DFT results

Q: What does PBE give for KFeSi2O6 (space group Fdd2)?
A: The mass per unit volume is 2.48 g/cm³, the energy relative to competing phases is 37 meV per atom and the crystal binding energy relative to isolated atoms is 5.62 eV atom⁻¹.
Experimentally, KFeSi2O6 (Fe-leucite, pseudo-isometric, I41/a) has a density of 2.59 g/cm³.

Q: What does rev-vdW-DF2 give for PdTeI (space group P42/mmc)?
A: The mass per unit volume is 6.78 g/cm³ and the DOS at the Fermi level is 0.367 per eV per atom.

Q: What does PBE give for Os4NdB4 (space group P42/n)?
A: The mass per unit volume is 13.54 g/cm³, the energy relative to competing phases is -35 meV per atom and the DOS at the Fermi level is 0.77 per eV per atom.

Q: What does PBE give for MgSO3 (space group P-43m)?
A: The mass per unit volume is 1.32 g/cm³, the energy relative to competing phases is 63 meV per atom and the crystal binding energy relative to isolated atoms is 4.62 eV atom⁻¹.

Q: What does r2SCAN give for ThBiOF5 (space group P21/m)?
A: The mass per unit volume is 6.99 g/cm³, the energy relative to competing phases is 48 meV per atom and the crystal binding energy relative to isolated atoms is 5.39 eV atom⁻¹.

Task: estimate the r2SCAN result for Ga4NiScSi (space group P4/mmm).
Answer: mass per unit volume 6.17 g/cm³, energy relative to competing phases 95 meV per atom, crystal binding energy relative to isolated atoms 3.90 eV atom⁻¹ and DOS at the Fermi level 0.41 per eV per atom

Task: estimate the r2SCAN+U result for Ba3Fe2O6 (space group Imm2).
Answer: mass per unit volume 5.98 g/cm³ and energy relative to competing phases 66 meV per atom

Task: estimate the r2SCAN+U result for Ni2CuO3 (space group C2).
Answer: mass per unit volume 6.77 g/cm³ and energy relative to competing phases 35 meV per atom

Q: What does r2SCAN+rVV10 give for TaSe4 (space group C2/m)?
A: The mass per unit volume is 6.55 g/cm³, the energy relative to competing phases is 226 meV per atom, the crystal binding energy relative to isolated atoms is 4.21 eV atom⁻¹ and the DOS at the Fermi level is 0.11 per eV per atom.

Q: What does r2SCAN give for potassium tetrafluoroaluminate (KAlF4) (space group P4/mmm)?
A: The mass per unit volume is 2.86 g/cm³, the energy relative to competing phases is 89 meV per atom and the crystal binding energy relative to isolated atoms is 4.89 eV atom⁻¹.

Task: estimate the r2SCAN result for IrV2N (space group P63/mmc).
Answer: mass per unit volume 11.41 g/cm³, energy relative to competing phases 41 meV per atom, crystal binding energy relative to isolated atoms 6.25 eV atom⁻¹ and DOS at the Fermi level 0.52 per eV per atom

Q: What does r2SCAN give for Ru2YBa3O9 (space group P63/mmc)?
A: The mass per unit volume is 6.42 g/cm³, the energy relative to competing phases is -4 meV per atom and the crystal binding energy relative to isolated atoms is 5.75 eV atom⁻¹.

Q: What does PBE give for IrNbGe (space group Pnma)?
A: The mass per unit volume is 12.49 g/cm³, the energy relative to competing phases is -40 meV per atom, the crystal binding energy relative to isolated atoms is 6.54 eV atom⁻¹ and the DOS at the Fermi level is 0.24 per eV per atom.

Q: What does r2SCAN give for Ni2V7Sb8 (space group Cm)?
A: The mass per unit volume is 7.11 g/cm³, the energy relative to competing phases is 72 meV per atom, the crystal binding energy relative to isolated atoms is 3.87 eV atom⁻¹ and the DOS at the Fermi level is 0.54 per eV per atom.

Task: estimate the r2SCAN result for calcium carbonate (CaCO3) (space group Pnma).
Answer: mass per unit volume 2.68 g/cm³ and crystal binding energy relative to isolated atoms 6.06 eV atom⁻¹
In experiments on CaCO3 (Pnma), the density is 2.95 g/cm³ (aragonite, from specific gravity). In experiments on CaCO3 (R-3c), the cohesive energy is 2850 kJ/mol (standard enthalpy of atomisation).

Q: What does r2SCAN give for AlCs2F7 (space group Cmmm)?
A: The mass per unit volume is 4.10 g/cm³ and the crystal binding energy relative to isolated atoms is 3.95 eV atom⁻¹.

Q: What does PBE give for Li5Zn2Al (space group R-3m)?
A: The mass per unit volume is 2.55 g/cm³, the energy relative to competing phases is 4 meV per atom, the crystal binding energy relative to isolated atoms is 1.89 eV atom⁻¹ and the DOS at the Fermi level is 0.36 per eV per atom.

Q: What does r2SCAN+rVV10 give for GaInMgTe4 (space group I-4)?
A: The mass per unit volume is 5.12 g/cm³, the energy relative to competing phases is -1 meV per atom and the crystal binding energy relative to isolated atoms is 3.09 eV atom⁻¹.

Q: What does r2SCAN give for AgNaI2 (space group P4/mmm)?
A: The mass per unit volume is 5.20 g/cm³ and the crystal binding energy relative to isolated atoms is 2.48 eV atom⁻¹.

Task: estimate the r2SCAN+rVV10 result for WVKBr6 (space group P312).
Answer: mass per unit volume 4.48 g/cm³ and crystal binding energy relative to isolated atoms 3.61 eV atom⁻¹

Task: estimate the r2SCAN result for β-chromium oxyhydroxide (space group Pmn21).
Answer: mass per unit volume 4.53 g/cm³, energy relative to competing phases -19 meV per atom and crystal binding energy relative to isolated atoms 4.81 eV atom⁻¹
Experiment gives CrO(OH) (bracewellite, Pnma) a density of 4.47 g/cm³ (single crystal).

Task: estimate the r2SCAN result for sodium aluminate (NaAlO2) (space group Fd-3m).
Answer: mass per unit volume 3.70 g/cm³, energy relative to competing phases 114 meV per atom and crystal binding energy relative to isolated atoms 5.29 eV atom⁻¹
Experiment gives NaAlO2 (β, Pna21) a density of 2.693 g/cm³.

Task: estimate the r2SCAN result for CuLa2Br (space group R-3m).
Answer: mass per unit volume 5.90 g/cm³, energy relative to competing phases 44 meV per atom, crystal binding energy relative to isolated atoms 4.11 eV atom⁻¹ and DOS at the Fermi level 0.88 per eV per atom

Q: What does r2SCAN give for VCrGeC (space group P63mc)?
A: The mass per unit volume is 6.56 g/cm³, the energy relative to competing phases is 29 meV per atom, the crystal binding energy relative to isolated atoms is 5.20 eV atom⁻¹ and the DOS at the Fermi level is 0.53 per eV per atom.